Simulation summary

Within rev-vdW-DF2, Ir(chd)* + O* → Ir* + cyclo[CH(O)CHCH₂CH₂CHCH]* on Ir(100) (chd: 1,3-cyclohexadiene) (remark: the saddle is only one stage's, and another may be higher; DFT didn't follow the whole path) is found to have a breaking Ir-C bond distance at the TS of 3.27 Å, a C–O distance in the transition state, forming bond of 1.45 Å, a ν_imag of the transition state (magnitude, slab frozen) of 58 cm-1, a net QTAIM charge on the adsorbate in the transition state of -0.54 e and a zero-point energy correction to the forward activation energy of 0.00 eV.